Computed values

According to r2SCAN, Cl trapped at a vacancy of Ir in IrAl [Pm-3m] (Cl next to 8 Al and 1 Ir) (remark: the real crystal is probably full of vacancies, unlike this ideal one) has a closest Cl-Al contact of 2.37 Å, a closest Cl-Ir contact of 2.46 Å and a Cl–vacancy distance (vacancy on the nearest ideal Ir site) of 0.67 Å.
According to r2SCAN, chlorine hopping between interstitial positions in Al2Cu [I4/mcm] (at the highest saddle for diffusion along [001], Cl next to 2 Al, host Al displaced off the lattice sites) has a closest Cl-Al contact of 2.20 Å, a Cl–vacancy distance (vacancy on the nearest ideal Al site) of 1.35 Å and a chlorine hopping distance of 2.40 Å.
According to r2SCAN, Cl on the Ni site at the Σ3 (111)[1-10] symmetric tilt grain boundary of CsCl-type NiAl (7.04 solute atoms per nm²) (remark: the solute changed the boundary's structure; the solute may have parted the grains) has a min. Cl-Al interatomic distance, d_min of 2.31 Å, a Bader charge of the Cl solute of -0.93 e and an expansion normal to the boundary relative to the clean boundary of 2.45 Å.